Computed values

OsThSiO [No. 129] | r2SCAN | shear modulus: 70 GPa | Young's modulus: 184 GPa
post-spinel Mn2NaO4 | r²SCAN+U | shear modulus: 74 GPa | Young's modulus: 184 GPa
Al2CoFe [No. 123] | PBEsol | shear modulus: 114 GPa | Young's modulus: 287 GPa
V6HfTe8 [No. 164] | r²SCAN+rVV10 | shear modulus: 38 GPa | Young's modulus: 96 GPa
TcV2Ti7Na2O22 [No. 148] | r²SCAN+U | shear modulus: 74 GPa | Young's modulus: 190 GPa
Re3Tl2Cl18 [No. 1] | r²SCAN+rVV10 | shear modulus: 8 GPa | Young's modulus: 20 GPa
Cu4MgO5 [C2/c] | r2SCAN | shear modulus: 49 GPa | Young's modulus: 128 GPa
Pd6CoTe [No. 225] | r2SCAN | shear modulus: 44 GPa | Young's modulus: 122 GPa
ordered Rb0.5K1.5NaAlH6 [No. 115] | r2SCAN | shear modulus: 24 GPa | Young's modulus: 57 GPa
FeHf [No. 63] | r2SCAN | shear modulus: 21 GPa | Young's modulus: 60 GPa
ordered Sn0.8Ge0.2S2 [No. 166] | r²SCAN+rVV10 | shear modulus: 12 GPa | Young's modulus: 31 GPa
AlPa2C2 [No. 129] | r2SCAN | shear modulus: 73 GPa | Young's modulus: 191 GPa
Ta27LiO27 [No. 123] | r2SCAN | shear modulus: 177 GPa | Young's modulus: 438 GPa
Fe4Rh3Ir9 [P4/mmm] | r2SCAN | shear modulus: 155 GPa | Young's modulus: 395 GPa
MnPtGe [Pnma] | r2SCAN | shear modulus: 35 GPa | Young's modulus: 96 GPa
Be8Ni14Mn3Si3 [No. 129] | r2SCAN | shear modulus: 72 GPa | Young's modulus: 192 GPa
CoVB8 [No. 18] | r2SCAN | shear modulus: 192 GPa | Young's modulus: 463 GPa
HfTi3N [Pmn21] | r2SCAN | shear modulus: 62 GPa | Young's modulus: 163 GPa
InV6Sb [No. 200] | r2SCAN | shear modulus: 73 GPa | Young's modulus: 180 GPa
Ba4As2Te [P-4] | r²SCAN+rVV10 | shear modulus: 20 GPa | Young's modulus: 50 GPa
Ru3FeBaKAs4 [No. 25] | r2SCAN | shear modulus: 28 GPa | Young's modulus: 73 GPa
Hg2CuPtPd2 [No. 99] | r2SCAN | shear modulus: 45 GPa | Young's modulus: 122 GPa
KFe2Ge3O8(OH)3 [P63/m] | r²SCAN+U | shear modulus: 66 GPa | Young's modulus: 169 GPa
Cs3NaFe12O20 [Fm-3] | r²SCAN+U | shear modulus: 30 GPa | Young's modulus: 78 GPa
SbTeI [No. 12] | r²SCAN+rVV10 | shear modulus: 10 GPa | Young's modulus: 26 GPa
Al2CO [No. 122] | r2SCAN | shear modulus: 89 GPa | Young's modulus: 227 GPa
Ni2Mg5NaO8 [No. 12] | r²SCAN+U | shear modulus: 111 GPa | Young's modulus: 273 GPa
MoMg3N4 [No. 187] | r2SCAN | shear modulus: 142 GPa | Young's modulus: 344 GPa
ReFeLaSrO6 [No. 123] | r²SCAN+U | shear modulus: 84 GPa | Young's modulus: 219 GPa
Fe2Co4AlGe [P4/mmm] | r2SCAN | shear modulus: 114 GPa | Young's modulus: 289 GPa
Ga7Fe10Nb3 [No. 71] | r2SCAN | shear modulus: 68 GPa | Young's modulus: 176 GPa
MgHfTi2C2 [P63/mmc] | r2SCAN | shear modulus: 67.4 GPa | Young's modulus: 171 GPa